Task: estimate the HSE06 + Boltzmann transport with a constant mean free path result for Hf3Al3C5 (P63/mmc) (r2SCAN structure) (remark: not checked against measurements).
Answer: three-axis-averaged transverse orbital Δρ/ρ(0) at Bℓ = 100 T nm (ℓ the mean free path) 0.75 %, three-axis-averaged transverse orbital Δρ/ρ(0) at Bℓ = 1000 T nm (ℓ the mean free path) 45 %, longitudinal orbital magnetoresistance Δρ/ρ at Bℓ = 100 T nm, averaged over three axes 0.014 % and longitudinal orbital magnetoresistance Δρ/ρ at Bℓ = 1000 T nm, averaged over three axes 0.50 %

Task: estimate the RPBE//r2SCAN+rVV10 result for the removal of one surface atom as GaF(g) on initially bare (110)-oriented GaAs after a surface uptake of 2.2 × 10¹⁴ HF/cm² (1.35 nm² slab cell) (remark: not checked against measurements; an upper bound).
Answer: energy of removal at the most favourable site found, using surface ligands where any are needed 1.56 eV